Calculated properties

When Pd substituting for Ca in K2NiF4-type Ca2SiO4 (space group I4/mmm) (10% Pd) is calculated with HSE, the unit-cell parameter a is 3.550 Å, the unit cell dimension c is 11.73 Å, the doped-site bond distance d_avg, averaged over the 9 nearest neighbours is 2.514 Å and the volumetric strain based on volume per atom is -0.403 %.
When a Cr_{Mg} center in rocksaline MgMoN2 (1/8 substitution) is calculated with r²SCAN, the unit-cell parameter a is 2.912 Å, the unit cell dimension c is 10.52 Å, the doped-site bond distance d_avg, averaged over the 6 nearest neighbours is 2.130 Å and the volumetric strain based on volume per atom is 0.067 %.
When Sr2InAs2 (space group Cmc21) is calculated with GGA-PBEsol, the unit-cell parameter a is 4.307 Å, the lattice parameter b is 16.50 Å, the unit cell dimension c is 8.381 Å, the mass density is 4.906 g cm⁻³, the mean NN distance is 2.873 Å and the shortest interatomic distance d_min is 2.717 Å.
When P substituting for Si (site 2 of 4) in CSi7 (space group P-4m2) (1 in 28) is calculated with r²SCAN, the unit-cell parameter a is 3.661 Å, the unit cell dimension c is 10.36 Å, the doped-site bond distance d_avg, averaged over the 4 nearest neighbours is 2.212 Å and the volumetric strain based on volume per atom is -0.033 %.